crystal & system & functional & remark & result \\
\hline
bare ruthenium(0001) & reaction HfCp2Me2 → C12H15Hf* + H* (by C-H scission; HfCp2Me2 = bis(cyclopentadienyl)dimethylhafnium) at a full inhibitor layer of butanethiol (bound by BuSH → C4H9S* + ½ H2; 5.7 per nm²), less one molecule per cell,, 1.57 nm² cell & rev-vdW-DF2//r2SCAN+rVV10 & not checked against measurements; the inhibitors move aside, over an unknown barrier & reaction energy with the products still adsorbed, referenced to the separated reactants 0.77 eV \\
clean TiN(100) surface & reaction [C2H5S]* + Mo(CO)6 → [C2H5S]Mo(CO)5* + CO at a full inhibitor layer of ethanethiol (bound by EtSH → C2H5S* + ½ H2; 5.0 per nm²), 1.78 nm² cell & r2SCAN+rVV10 & not checked against measurements; other bonds change too & reaction energy with the products still adsorbed, referenced to the separated reactants 0.48 eV; reaction energy between isolated reactants and isolated products 0.50 eV \\
aminated (001) facet of monoclinic HfO2 with bridge sites occupied by NH2 at 3.8 groups/nm² and OH at 3.8 groups/nm² & reaction Mo(CO)6 → MoC6O6* (in which its C bonds to the surface's O), 1.06 nm² cell & rev-vdW-DF2//r2SCAN+rVV10 & not checked against measurements; the slab has a lower form & reaction energy with the products still adsorbed, referenced to the separated reactants 0.00 eV \\
bare Cu(111) & reaction Si(OH)(OtBu)3 → C12H27O4Si* + H* (by C-H scission; Si(OH)(OtBu)3 = tris(tert-butoxy)(hydroxy)silane), 1.48 nm² cell & optB88-vdW//r2SCAN+rVV10 & not checked against measurements & reaction energy with the products still adsorbed and the surface annealed, referenced to the separated reactants -0.21 eV \\
bare tungsten(110) & reaction Hf(NEtMe)4 → C12H31HfN4* + H* (by C-H scission; Hf(NEtMe)4 = tetrakis(ethylmethylamido)hafnium) at a full inhibitor layer of butanethiol (bound by BuSH → C4H9S* + ½ H2; 6.1 per nm²), less one molecule per cell,, 1.48 nm² cell & r2SCAN+rVV10 & not checked against measurements; the reference layer relaxed to a lower form & reaction energy with the products still adsorbed, referenced to the separated reactants 1.10 eV \\
amorphous SiO2 with 4.1 OH per 100 Å² of surface & reaction O-[C3H9Si]* + NiCp2 → O-Ni(C5H5)* + [C3H9Si]C5H5 (NiCp2 = bis(cyclopentadienyl)nickel) at a full inhibitor layer of (dimethylamino)trimethylsilane (bound by SiMe3(NMe2) + H* → SiC3H9* + C2H7N; 2.8 per nm²), 1.45 nm² cell & r2SCAN+rVV10 & not checked against measurements; its electronic state is in doubt; one patch of a glass that a learned potential made; the slab has a lower form & reaction energy with the products still adsorbed, referenced to the separated reactants 2.01 eV \\
β-Si3N4(0001) with 6.0 OH and 6.0 NH per nm², carrying the product of O-H* + Mo(C6H6)2 → O-Mo(C6H6)(C6H6·H)* & reaction Mo(C6H6)(C6H6·H)* + H2 → MoH(C6H6)(C6H6·H)* + H* (with that H on an atom that held the fragment), 1.50 nm² cell & HSE06-D3(BJ)//r2SCAN+rVV10 & not checked against measurements; a product has no bond to the surface, and might desorb; other bonds change too; the slab has a lower form & reaction energy with the products still adsorbed, referenced to the separated reactants -0.61 eV \\
amorphous InGaZnO4 with 6.9 OH per nm² & reaction MoOCl4 → MoOCl3* + Cl*, 1.16 nm² cell & HSE06-D3(BJ)//r2SCAN+rVV10 & not checked against measurements; one patch of a glass that a learned potential made; other bonds change too; the slab has a lower form & reaction energy with the products still adsorbed, referenced to the separated reactants -2.47 eV \\
clean NiAl(110) surface & reaction MoOCl4 → MoCl4* + O*, 0.92 nm² cell & r2SCAN+rVV10 & not checked against measurements & reaction energy with the products still adsorbed, referenced to the separated reactants -3.66 eV \\
bare cobalt(0001) & reaction CoCp(CO)2 → Co(C5H5)(CO)* + CO* (CoCp(CO)2 = dicarbonyl(cyclopentadienyl)cobalt), 0.84 nm² cell & rev-vdW-DF2//r2SCAN+rVV10 & not checked against measurements & reaction energy with the products still adsorbed, referenced to the separated reactants -2.72 eV \\
H/Si0.5Ge0.5(100)-(2×1) (two H per dimer, one on each atom) & reaction Si-H* + MoF6 → Si-MoF5* + HF, 1.22 nm² cell & rev-vdW-DF2//r2SCAN+rVV10 & not checked against measurements; one random arrangement of the alloy & reaction energy between isolated reactants and isolated products 0.40 eV \\